Calculated properties

Formula & Case & Functional & Smallest vertical energy difference, up to 5 eV, between the electron band and the next band near the conduction band edge in HSE06 [eV] \\
\hline
orthorhombic MgSiN2 & carriers: electrons & HSE06 hybrid DFT & 1.07 \\
chalcopyrite MgSiP2 & carriers: electrons & HSE06 hybrid DFT & 1.20 \\